First-principles data

Compound	Space group	Case	Functional	Remark	Isotropic ¹⁷⁷Hf hyperfine coupling a [MHz]	Axial ¹⁷⁷Hf hyperfine coupling b (A∥ = a + 2b) [MHz]
HfSiO4	I41/amd	B on Si's site next to a vacancy of O, charge +2, spin 1/2, about Cs symmetry, nucleus: Hf with 7 O at 2.08 to 2.25 Å, 2.25 Å from the atom with the most spin	r²SCAN on HSE06 geometries	the isotropic part lacks core polarization	-15.8	-0.96
monoclinic HfO2	P21/c	Nb on Hf's site next to interstitial O, charge -2, spin 1/2, about C1 symmetry, nucleus: Hf with 7 O at 2.04 to 2.24 Å, 4.14 Å from the atom with the most spin	r²SCAN on HSE06 geometries	hardly checked against measurements for such a metal; the isotropic part lacks core polarization	4.52	0.39
HfZrO4	Pc	Al on Hf's site next to Ga on Hf's site, polar orthorhombic phase, Hf and Zr in alternate (001) planes, charge -1, spin 1/2, about C1 symmetry, nucleus: Hf with 7 O at 2.05 to 2.30 Å, 3.59 Å from the atom with the most spin	HSE06	this charge is never the stable one; the isotropic part lacks core polarization	-7.33	0.50